Calculated properties

- trigonal PbCa<sub>2</sub>F<sub>6</sub> (space group P-3m1): PBEsol softest optical mode frequency at q = 0 (negative if unstable) 69.97 cm^-1
- cubic Mo<sub>2</sub>Co (space group Fm-3m): EAM (force field) softest optical mode frequency at q = 0 (negative if unstable) 193.6 cm^-1
- hexagonal close-packed Ru, biaxially strained by +2.25% in the (0001) plane: rev-vdW-DF2 softest optical mode frequency at q = 0 (negative if unstable) 191.4 cm^-1
- orthorhombic Mg<sub>2</sub>Cd<sub>2</sub>S<sub>3</sub>Se (space group Cmmm), biaxially strained by +1% in the (010) plane: PBEsol+D3(BJ) softest optical mode frequency at q = 0 (negative if unstable) -58.92 cm^-1
- MgZn3Se4 (space group P3m1): r2SCAN+D3(BJ)-ATM softest optical mode frequency at q = 0 (negative if unstable) 39.83 cm^-1, average high-frequency dielectric constant 5.774, long-wavelength index of refraction (isotropic average) 2.403
- monoclinic NiSbTe<sub>4</sub> (space group P2/m): LDA softest optical mode frequency at q = 0 (negative if unstable) 69.24 cm^-1
- Ga2PAs (space group Pmn21): LDA softest optical mode frequency at q = 0 (negative if unstable) 74.41 cm^-1
- NiAs-type MoN, pressure: 5 GPa: PET-OMat-S (machine-learned potential) softest optical mode frequency at q = 0 (negative if unstable) 160.3 cm^-1
- orthorhombic SnGeO<sub>2</sub>S<sub>2</sub> (space group Cmmm): MACE-MPA-0 (machine-learned potential) softest optical mode frequency at q = 0 (negative if unstable) -55.62 cm^-1
- rhombohedral AgPO<sub>3</sub> (space group R3m): rev-vdW-DF2 softest optical mode frequency at q = 0 (negative if unstable) -129.3 cm^-1
- orthorhombic Cd<sub>3</sub>PBi (space group Cmme): PET-OMAD-S (machine-learned potential) softest optical mode frequency at q = 0 (negative if unstable) -55.18 cm^-1
- CsLaSeTe (space group Pmm2): PET-MAD-S 1.6 (machine-learned potential) softest optical mode frequency at q = 0 (negative if unstable) 22.30 cm^-1
- hexagonal WMo<sub>2</sub>C<sub>3</sub> (space group P-6m2): r2SCAN softest optical mode frequency at q = 0 (negative if unstable) 167.3 cm^-1
- tetragonal TiNbO<sub>4</sub> (space group I4<sub>1</sub>/a): SevenNet-0 (machine-learned potential) softest optical mode frequency at q = 0 (negative if unstable) 75.39 cm^-1
- trigonal GeC (space group P3m1), -4.5% (0001) biaxial strain, out-of-plane dimension fixed: r2SCAN softest optical mode frequency at q = 0 (negative if unstable) 59.31 cm^-1, average high-frequency dielectric constant 7.177, long-wavelength index of refraction (isotropic average) 2.679, birefringence Δn (n<sub>e</sub> − n<sub>o</sub>) 0.138
- CdSe, 2D form: PBEsol softest optical mode frequency at q = 0 (negative if unstable) 49.59 cm^-1
- dhcp Al, pressure: 3 GPa: r2SCAN softest optical mode frequency at q = 0 (negative if unstable) 106.1 cm^-1
- MgCdZn2O4 (space group Amm2), -0.8% uniaxial strain along [010]: PET-OMat-S (machine-learned potential) softest optical mode frequency at q = 0 (negative if unstable) 51.45 cm^-1
- hcp Cu (space group P6<sub>3</sub>/mmc), biaxially strained by -2.4% in the (11-20) plane: ADP (force field) softest optical mode frequency at q = 0 (negative if unstable) 114.0 cm^-1
- LiNd2AgAs4 (space group P-4m2): PET-OMat-S (machine-learned potential) softest optical mode frequency at q = 0 (negative if unstable) -110.5 cm^-1
- Cd2SSe (space group P4/mmm), +0.8% uniaxial strain along [001]: PBEsol+SOC softest optical mode frequency at q = 0 (negative if unstable) 42.27 cm^-1
- monoclinic TiMo<sub>3</sub>N<sub>4</sub> (space group P2/m): MACE-MPA-0 (machine-learned potential) softest optical mode frequency at q = 0 (negative if unstable) 51.03 cm^-1
- cubic Li<sub>3</sub>NbS<sub>4</sub> (space group P-43m), biaxially strained by +2.25% in the (001) plane: PET-OMat-S (machine-learned potential) softest optical mode frequency at q = 0 (negative if unstable) 89.52 cm^-1
- anti-CdCl2-type Cs2O (space group R-3m), -2.4% biaxial strain in the (0001) plane: PBEsol softest optical mode frequency at q = 0 (negative if unstable) 50.78 cm^-1, average high-frequency dielectric constant 4.777, long-wavelength index of refraction (isotropic average) 2.186
- tetragonal Cu<sub>2</sub>ZnHfSe<sub>4</sub> (space group I-42m): PBE softest optical mode frequency at q = 0 (negative if unstable) 37.53 cm^-1
- trigonal SnSi<sub>3</sub> (space group P3m1), under uniaxial strain of +3.6% in the [1-100] direction, other dimensions fixed: r2SCAN softest optical mode frequency at q = 0 (negative if unstable) 76.33 cm^-1
- Y2HfGeO7 (space group Cm), +1.6% uniaxial strain along [010]: PBEsol softest optical mode frequency at q = 0 (negative if unstable) 98.31 cm^-1, average high-frequency dielectric constant 3.618, long-wavelength index of refraction (isotropic average) 1.902
- hexagonal FePd (space group P6<sub>3</sub>/mmc): EAM (force field) softest optical mode frequency at q = 0 (negative if unstable) 57.30 cm^-1
- orthorhombic TiVCo<sub>2</sub>Si<sub>2</sub> (space group Pmc2<sub>1</sub>): PET-OMat-S (machine-learned potential) softest optical mode frequency at q = 0 (negative if unstable) 134.9 cm^-1
- Cl₄Cs₂Pt (space group P4/mmm, #123): PBEsol softest optical mode frequency at q = 0 (negative if unstable) 52.92 cm^-1
- tetragonal InTe (space group I4/mcm), biaxially strained by +2% in the (001) plane: PBEsol softest optical mode frequency at q = 0 (negative if unstable) -40.63 cm^-1
- tetragonal Ba<sub>2</sub>InPO<sub>6</sub> (space group P4/mmm): PET-OMat-S (machine-learned potential) softest optical mode frequency at q = 0 (negative if unstable) -630.3 cm^-1